Computed values

| formula | symmetry | case | theory | remark | result |
|---|---|---|---|---|---|
| Hf2Ge | I4/mcm | -2% biaxial strain in the (001) plane | r²SCAN | - | (001) out-of-plane strain 1.094 % |
| Zr2InN | P6_3/mmc | [0001] axis strained uniaxially by +1.5% | BEEF-vdW | - | V/N 18 Å³ per atom |
| L12 Ni3In | - | - | r²SCAN | without LO-TO splitting | highest phonon wavenumber at q = 0 (without LO–TO splitting) 257 cm⁻¹ |
| ScAgS2 | P-3m1 | - | r²SCAN | - | calculated smallest valence-to-conduction band gap at the same k-point 1.552 eV |
| MgRuRhSi | F-43m | - | HSE06 | doubtful: it includes the strain energy of another functional's geometry | ΔE_f -0.8 eV atom⁻¹ |
| Ta3Ru | P4/mmm | - | PET-OMAD-S (machine-learned potential) | - | G_VRH 77.02 GPa; E_Hill 206.5 GPa; second-order elastic constant C11 308.9 GPa; second-order elastic constant C12 195.8 GPa; second-order elastic constant C13 152.0 GPa; second-order elastic constant C33 326.2 GPa |
| ordered In0.25Ga0.75Y | P4/mmm | - | AM05 | doubtful: it includes the strain energy of another functional's geometry | ΔE_f -0.6 eV atom⁻¹ |
| Al3InP4 | Cm | - | PET-OMAD-S (machine-learned potential) | - | speed of sound (longitudinal, polycrystalline) 6.437 km/s; polycrystalline transverse sound velocity 3.478 km/s; Debye temperature from elastic wave velocities 414.9 K |
| CsKRb2Li4Te4 | I4mm | +0.75% (001) biaxial strain | PET-OMat-S (machine-learned potential) | - | total energy per atom referenced to zero strain 0.354 meV atom⁻¹; ⟨σ_∥⟩ (tension positive) 0.231 GPa |
| HfMo2Si2C5 | R3m | - | HSE06 | - | ΔE_f 0.3 eV atom⁻¹ |
| ZnCd4SSe4 | Imm2 | +4.5% shear deformation between [100] and [010] | r²SCAN | - | lowest zone-center optical phonon frequency (negative if imaginary) 34.01 cm⁻¹ |
| Zn3Te2Cl2 | I2_13 | - | PBE0-1/3+SOC | - | V/N 27 Å³ per atom |
| MgAlPSe | R3m | - | GGA-PBEsol | - | second-order elastic constant C13 38.18 GPa; second-order elastic constant C33 121.9 GPa; second-order elastic constant C44 19.36 GPa; ν_VRH 0.319; speed of sound (longitudinal, polycrystalline) 5.865 km/s; polycrystalline transverse sound velocity 3.023 km/s |
| RuAu3 | Cmmm | - | GGA-PBEsol | - | ν_VRH 0.373; speed of sound (longitudinal, polycrystalline) 3.980 km/s; polycrystalline transverse sound velocity 1.789 km/s; Debye temperature from elastic wave velocities 237.9 K |
| ZnCuSnSiAs4 | I-4 | - | r²SCAN | - | mass density 5.285 g/cc; mean distance to the closest neighbouring atom 2.409 Å; unit cell dimension a 5.573 Å; c 11.64 Å; average distance between Zn and its 4 nearest neighbours 2.456 Å; average distance between Cu and its 4 nearest neighbours 2.364 Å |
| Au2In2SeS3 | Cm | - | r²SCAN | - | m_e* 0.59 m_e |